First-principles data

## Sr₂FeSnO₆ (#123)
r2SCAN+U results
2p orbital population per O atom (occupied states): 5.2
occupied O 2p band center relative to the Fermi level: -2.42 eV